Within r²SCAN+rVV10, triclinic C$_{16}$H$_{26}$Cl$_{2}$N$_{4}$O$_{4}$Pt in P$\bar{1}$ is found to have an electrons per atom (filled shells, C 2p) of 2.9, a band centre from the valence band top (filled shells, C 2p) of -4.82 eV, an electrons per atom (filled shells, O 2p) of 4.5, a band centre from the valence band top (filled shells, O 2p) of -4.48 eV, an electrons per atom (filled shells, Cl 3p) of 5.4 and a band centre from the valence band top (filled shells, Cl 3p) of -2.38 eV. Within DFT-r2SCAN, triclinic KCu$_{2}$AsS$_{3}$ in P$\bar{1}$ is found to have an electrons per atom (filled shells, As 4p) of 2.9, an electrons per atom (filled shells, S 3p) of 4.8 and a band centre from the valence band top (filled shells, S 3p) of -3.82 eV. Within DFT-r2SCAN, tetragonal Ce$_{2}$Co$_{4}$GeP$_{3}$ in P$\bar{4}$m2 is found to have an electrons per atom (filled shells, Ce 5d) of 2.6, an electrons per atom (filled shells, Ce 4f) of 1.1, a band centre from the Fermi level (filled shells, Ce 4f) of -0.81 eV, an electrons per atom (filled shells, Co 3d) of 7.9, a band centre from the Fermi level (filled shells, Co 3d) of -1.87 eV and an electrons per atom (filled shells, Ge 4s) of 1.3. trigonal K$_{3}$LaSb$_{2}$O$_{6}$ in P$\bar{3}$m1 was studied in DFT-r2SCAN, where its electrons per atom (filled shells, Sb 5s) equals 1.3, its band centre from the valence band top (filled shells, Sb 5s) equals -6.12 eV, its electrons per atom (filled shells, Sb 5p) equals 1.8, its band centre from the valence band top (filled shells, Sb 5p) equals -2.80 eV, its electrons per atom (filled shells, O 2p) equals 5.0 and its band centre from the valence band top (filled shells, O 2p) equals -1.85 eV. Fr3Sb2Cl9 in P-3m1 was studied in r²SCAN+rVV10, where its electrons per atom (filled shells, Sb 5s) equals 1.9, its band centre from the valence band top (filled shells, Sb 5s) equals -7.74 eV, its electrons per atom (filled shells, Sb 5p) equals 2.0, its electrons per atom (filled shells, Cl 3p) equals 5.5 and its band centre from the valence band top (filled shells, Cl 3p) equals -2.92 eV. Within DFT-r2SCAN, AgZn5Al6 in Cmmm is found to have an electrons per atom (filled shells, Ag 4d) of 9.7, a band centre from the Fermi level (filled shells, Ag 4d) of -6.03 eV, an electrons per atom (filled shells, Zn 3d) of 9.9, a band centre from the Fermi level (filled shells, Zn 3d) of -7.97 eV, an electrons per atom (filled shells, Al 3p) of 2.7 and a band centre from the Fermi level (filled shells, Al 3p) of -4.41 eV. Within DFT-r2SCAN, monoclinic La-Pd-Zn compound LaPd$_{3}$Zn$_{9}$ in C2/m is found to have an electrons per atom (filled shells, Zn 3d) of 10 and a band centre from the Fermi level (filled shells, Zn 3d) of -7.49 eV. Within DFT-r2SCAN, tetragonal Yb-Zn compound YbZn$_{11}$ in I4$_{1}$/amd is found to have an electrons per atom (filled shells, Yb 5d) of 3.1, a band centre from the Fermi level (filled shells, Yb 5d) of -3.21 eV, an electrons per atom (filled shells, Yb 4f) of 13.8, a band centre from the Fermi level (filled shells, Yb 4f) of -0.34 eV, an electrons per atom (filled shells, Zn 3d) of 10 and a band centre from the Fermi level (filled shells, Zn 3d) of -7.95 eV. orthorhombic Nb-Mn-Rh compound NbMn$_{2}$Rh$_{3}$ in Cmmm was studied in DFT-r2SCAN, where its electrons per atom (filled shells, Nb 4d) equals 4.1, its band centre from the Fermi level (filled shells, Nb 4d) equals -3.65 eV, its electrons per atom (filled shells, Mn 3d) equals 5.5, its band centre from the Fermi level (filled shells, Mn 3d) equals -3.13 eV, its electrons per atom (filled shells, Rh 4d) equals 8.4 and its band centre from the Fermi level (filled shells, Rh 4d) equals -3.29 eV. monoclinic cesium rubidium lead selenide CsRbPbSe$_{2}$ in C2/m was studied in r²SCAN+rVV10, where its electrons per atom (filled shells, Cs 5p) equals 6.0, its band centre from the valence band top (filled shells, Cs 5p) equals -8.41 eV, its electrons per atom (filled shells, Rb 4p) equals 6.0, its band centre from the valence band top (filled shells, Rb 4p) equals -10.96 eV, its electrons per atom (filled shells, Pb 6s) equals 1.8 and its band centre from the valence band top (filled shells, Pb 6s) equals -7.39 eV. Within DFT-r2SCAN, Bi4Ge3O12 in I-43d is found to have an electrons per atom (filled shells, Ge 4p) of 1.0, a band centre from the valence band top (filled shells, Ge 4p) of -3.98 eV, an electrons per atom (filled shells, O 2p) of 5.0 and a band centre from the valence band top (filled shells, O 2p) of -2.41 eV. Within r²SCAN+U, Zn3Ni5Fe16O32 in P1 is found to have an electrons per atom (filled shells, Zn 3d) of 9.9, a band centre from the valence band top (filled shells, Zn 3d) of -4.82 eV, an electrons per atom (filled shells, Ni 3d) of 8.2, a band centre from the valence band top (filled shells, Ni 3d) of -2.75 eV, an electrons per atom (filled shells, Fe 3d) of 5.7 and a band centre from the valence band top (filled shells, Fe 3d) of -6.16 eV. Within DFT-r2SCAN, orthorhombic Y-In-Sn compound YInSn in Cmcm is found to have an electrons per atom (filled shells, Sn 5s) of 1.4, a band centre from the Fermi level (filled shells, Sn 5s) of -7.24 eV, an electrons per atom (filled shells, Sn 5p) of 2.7 and a band centre from the Fermi level (filled shells, Sn 5p) of -2.38 eV. Within DFT-r2SCAN, monoclinic CaMgAmNbO$_{6}$ in Pc is found to have an electrons per atom (filled shells, O 2p) of 5.0 and a band centre from the valence band top (filled shells, O 2p) of -3.79 eV. Within DFT-r2SCAN, tetragonal hafnium copper arsenide Hf$_{2}$CuAs$_{3}$ in P$\bar{4}$m2 is found to have an electrons per atom (filled shells, Hf 5d) of 3.0, an electrons per atom (filled shells, Cu 3d) of 9.7, a band centre from the Fermi level (filled shells, Cu 3d) of -3.17 eV, an electrons per atom (filled shells, As 4s) of 1.6, a band centre from the Fermi level (filled shells, As 4s) of -11.10 eV and an electrons per atom (filled shells, As 4p) of 3.7. monoclinic Sr-Au-Ga compound Sr$_{8}$AuGa$_{2}$ in Cm was studied in DFT-r2SCAN, where its electrons per atom (filled shells, Au 5d) equals 9.9, its band centre from the Fermi level (filled shells, Au 5d) equals -4.60 eV, its electrons per atom (filled shells, Ga 4s) equals 1.7, its band centre from the Fermi level (filled shells, Ga 4s) equals -5.63 eV, its electrons per atom (filled shells, Ga 4p) equals 3.5 and its band centre from the Fermi level (filled shells, Ga 4p) equals -0.90 eV. Within DFT-r2SCAN, tetragonal iridium silver boride Ir$_{2}$AgB$_{2}$ in I4/mmm is found to have an electrons per atom (filled shells, Ir 5d) of 7.9, a band centre from the Fermi level (filled shells, Ir 5d) of -3.52 eV, an electrons per atom (filled shells, Ag 4d) of 9.8, a band centre from the Fermi level (filled shells, Ag 4d) of -4.60 eV, an electrons per atom (filled shells, B 2p) of 2.3 and a band centre from the Fermi level (filled shells, B 2p) of -5.85 eV. Within DFT-r2SCAN, orthorhombic La-Mn-Ru compound La$_{2}$MnRu$_{2}$ in Immm is found to have an electrons per atom (filled shells, Ru 4d) of 7.5 and a band centre from the Fermi level (filled shells, Ru 4d) of -1.77 eV. tetragonal cesium cadmium tin fluoride Cs$_{2}$CdSnF$_{6}$ in P4/mmm was studied in DFT-r2SCAN, where its electrons per atom (filled shells, Sn 5p) equals 0.8, its band centre from the valence band top (filled shells, Sn 5p) equals -6.39 eV, its electrons per atom (filled shells, F 2p) equals 5.7 and its band centre from the valence band top (filled shells, F 2p) equals -5.22 eV. Within DFT-r2SCAN, orthorhombic Lu-Ir-Ga compound Lu$_{3}$Ir$_{3}$Ga$_{8}$ in Immm is found to have an electrons per atom (filled shells, Lu 5d) of 2.1, a band centre from the Fermi level (filled shells, Lu 5d) of -3.04 eV, an electrons per atom (filled shells, Lu 4f) of 14, a band centre from the Fermi level (filled shells, Lu 4f) of -5.04 eV, an electrons per atom (filled shells, Ir 5d) of 8.0 and a band centre from the Fermi level (filled shells, Ir 5d) of -3.01 eV. monoclinic scandium cobalt phosphide Sc$_{2}$CoP in P2$_{1}$/m was studied in DFT-r2SCAN, where its electrons per atom (filled shells, Sc 3d) equals 1.9, its band centre from the Fermi level (filled shells, Sc 3d) equals -2.00 eV, its electrons per atom (filled shells, Co 3d) equals 8.0, its band centre from the Fermi level (filled shells, Co 3d) equals -1.42 eV, its electrons per atom (filled shells, P 3p) equals 4.1 and its band centre from the Fermi level (filled shells, P 3p) equals -4.02 eV. Within DFT-r2SCAN, rhombohedral vanadium chromium arsenide V$_{3}$Cr$_{3}$As$_{2}$ in R32 is found to have an electrons per atom (filled shells, V 3d) of 4.1, a band centre from the Fermi level (filled shells, V 3d) of -2.25 eV, an electrons per atom (filled shells, Cr 3d) of 5.4, a band centre from the Fermi level (filled shells, Cr 3d) of -2.23 eV, an electrons per atom (filled shells, As 4s) of 1.4 and a band centre from the Fermi level (filled shells, As 4s) of -13.15 eV. Within r²SCAN+rVV10, monoclinic C$_{6}$H$_{2}$Br$_{2}$Cl$_{3}$NO in P2$_{1}$/c is found to have an electrons per atom (filled shells, N 2p) of 3.5, a band centre from the valence band top (filled shells, N 2p) of -6.28 eV, an electrons per atom (filled shells, Br 4p) of 5.0, a band centre from the valence band top (filled shells, Br 4p) of -2.76 eV, an electrons per atom (filled shells, Cl 3p) of 5.0 and a band centre from the valence band top (filled shells, Cl 3p) of -3.16 eV. Zn2GaAsO6 in C2/c was studied in DFT-r2SCAN, where its electrons per atom (filled shells, Zn 3d) equals 9.9, its band centre from the valence band top (filled shells, Zn 3d) equals -4.07 eV, its electrons per atom (filled shells, Ga 4s) equals 0.5, its band centre from the valence band top (filled shells, Ga 4s) equals -5.91 eV, its electrons per atom (filled shells, Ga 4p) equals 0.7 and its band centre from the valence band top (filled shells, Ga 4p) equals -3.96 eV. Within DFT-r2SCAN, rhombohedral chromium vanadium sulfide CrVS$_{3}$ in R$\bar{3}$ is found to have an electrons per atom (filled shells, Cr 3d) of 4.7, a band centre from the valence band top (filled shells, Cr 3d) of -2.55 eV, an electrons per atom (filled shells, V 3d) of 3.7, a band centre from the valence band top (filled shells, V 3d) of -2.08 eV, an electrons per atom (filled shells, S 3p) of 4.7 and a band centre from the valence band top (filled shells, S 3p) of -3.43 eV. orthorhombic rubidium mercury telluride Rb$_{2}$HgTe$_{2}$ in Ibam was studied in r²SCAN+rVV10, where its electrons per atom (filled shells, Rb 4p) equals 6.0, its band centre from the valence band top (filled shells, Rb 4p) equals -11.07 eV, its electrons per atom (filled shells, Hg 5d) equals 10, its band centre from the valence band top (filled shells, Hg 5d) equals -6.51 eV, its electrons per atom (filled shells, Te 5s) equals 1.9 and its band centre from the valence band top (filled shells, Te 5s) equals -10.04 eV. Within DFT-r2SCAN, perovskite LaWN$_{3}$ is found to have an electrons per atom (filled shells, N 2p) of 4.0 and a band centre from the valence band top (filled shells, N 2p) of -2.81 eV. Within r²SCAN+rVV10, SrGdAuTe2Se in Cmcm is found to have an electrons per atom (filled shells, Gd 5d) of 2.0, an electrons per atom (filled shells, Gd 4f) of 7.1, a band centre from the valence band top (filled shells, Gd 4f) of -5.57 eV, an electrons per atom (filled shells, Au 5d) of 9.7, a band centre from the valence band top (filled shells, Au 5d) of -4.21 eV and an electrons per atom (filled shells, Te 5s) of 1.8. BaInGa2 in Pnma was studied in DFT-r2SCAN, where its electrons per atom (filled shells, Ga 4s) equals 1.2, its band centre from the Fermi level (filled shells, Ga 4s) equals -6.16 eV, its electrons per atom (filled shells, Ga 4p) equals 2.5 and its band centre from the Fermi level (filled shells, Ga 4p) equals -2.52 eV. MgRhPdSn in F-43m was studied in DFT-r2SCAN, where its electrons per atom (filled shells, Sn 5p) equals 3.0 and its band centre from the Fermi level (filled shells, Sn 5p) equals -4.09 eV. Within DFT-r2SCAN, hexagonal La-Cu-Al-Sn compound La$_{3}$CuAl$_{3}$Sn$_{2}$ in P$\bar{6}$2m is found to have an electrons per atom (filled shells, Al 3p) of 2.1, a band centre from the Fermi level (filled shells, Al 3p) of -2.69 eV, an electrons per atom (filled shells, Sn 5s) of 1.3, a band centre from the Fermi level (filled shells, Sn 5s) of -7.31 eV, an electrons per atom (filled shells, Sn 5p) of 2.7 and a band centre from the Fermi level (filled shells, Sn 5p) of -2.06 eV. orthorhombic lanthanum silver telluride La$_{5}$AgTe$_{4}$ in Immm was studied in r²SCAN+rVV10, where its electrons per atom (filled shells, Ag 4d) equals 9.7, its band centre from the Fermi level (filled shells, Ag 4d) equals -5.08 eV, its electrons per atom (filled shells, La 5d) equals 2.2, its band centre from the Fermi level (filled shells, La 5d) equals -2.48 eV, its electrons per atom (filled shells, La 4f) equals 0.2 and its band centre from the Fermi level (filled shells, La 4f) equals -2.15 eV.